Computed values

RPBE//r²SCAN+rVV10 run on hydroxylated α-Al2O3(0001), with 15.3 bridging OH per nm², reaction O-H* + SnMe(NMe2)3 → O-SnMe(NMe2)2* + HNMe2 (first ligand exchange), 1.37 nm² supercell (remark: not checked against measurements) finished: adsorption energy E_ads of the reactant (negative = exothermic) = 0.45 eV, ΔE from infinitely separated reactants to infinitely separated products for the best of the sites tested = -0.08 eV, reaction energy ΔE from non-interacting reactants to adsorbed products, desorption not included = 1.54 eV
r²SCAN+rVV10 run on hydroxylated m-HfO2(-111) slab carrying 2.3 terminal OH and 2.3 bridging OH groups per square nanometre, reaction O-H* + BH3 → O-BH2* + H2 (first ligand exchange), 1.31 nm² supercell (remark: other bonds change too) finished: outward dipole change Δμ per cell (TS − initial surface) = 0.07 e Å, E_HOMO − E_vac of the slab after the reaction step with any gaseous product removed = -6.88 eV, vacuum-aligned lowest empty level of the slab after reaction and purge of any gaseous product = -2.23 eV, difference in surface-normal dipole per cell, reacted surface without any gaseous product minus the step's starting surface (positive towards the vacuum) = -0.03 e Å
harmonic transition-state theory on RPBE//rev-vdW-DF2 run on conversion of adsorbed 1,3-cyclohexadiene into cyclo[CH2CHCHCHCHCH]* and H* on Rh(111) precovered with 3.0 CH2CHCH2/nm², 1.01 nm² cell, chd: 1,3-cyclohexadiene (remark: the barrier may be too high, as the path starts above the reactants' lowest state; the layer rearranges into a higher form than its reference, and a lower one may exist; any barrier to entering the layer is left out; may be too fast, as any rise to the separated fragments isn't counted) finished: log₁₀ of the reaction probability per gas-surface collision at 300 °C, without blocking by the layer = -21.7
PBEsol on HSE06 geometries run on BN (boron nitride) (space group No. 216), substitutional Mg on the B site next to a B-site vacancy, charge -1, spin 1/2, about C1 symmetry, nucleus: N with 3 B at 1.51 to 1.53 Å, with the most spin (remark: the ground state is unsure) finished: isotropic ¹⁴N hfcc = 26.7 MHz, ¹⁴N anisotropic hyperfine constant b (A∥ = a + 2b) = 23.5 MHz, ¹⁴N nuclear quadrupole coupling constant = 0.84 MHz, atomic spin population (Voronoi partitioning) = 0.444 electrons